DFT results

Li2BeSiS4 [I-4] | r2SCAN | density 2.09 g/cm³ | energy above competing phases -12 meV/atom | cohesive energy 4.15 eV/atom
ordered Zr0.75Ti0.25N [Pm-3m] | PBEsol | density 6.95 g/cm³ | states at Fermi level 0.38 per eV per atom
PdH [P42/mmc] | r2SCAN | density 9.53 g/cm³ | energy above competing phases -35 meV/atom | cohesive energy 3.32 eV/atom | states at Fermi level 0.26 per eV per atom; vs experiment: PdH (Fm-3m): cohesive energy = 3.29 eV per atom
Ba8Pt3As [P-3m1] | r2SCAN | density 5.06 g/cm³ | energy above competing phases 51 meV/atom | cohesive energy 3.80 eV/atom | states at Fermi level 0.68 per eV per atom